DFT results

1. gaseous Co(CO)2(NO)(NH3), name: amminedicarbonyl(nitrosyl)cobalt: ωB97X-D3(BJ) ∠N–Co–N 111 deg